DFT results

compound; system; theory; remark; vertical photoionization energy for hole emission from charge state +4 [eV]
m-hafnium(IV) oxide; substitutional As on the O site, on the O site with 4 Hf neighbours at a mean 2.20 Å, net spin 1 μB at charge +4 and 0 μB at charge +3; r2SCAN meta-GGA; "it has rearranged away from the named sites; one charge is never the lowest (negative U); the host also self-traps holes; such energies were too low in their lab check"; 1.68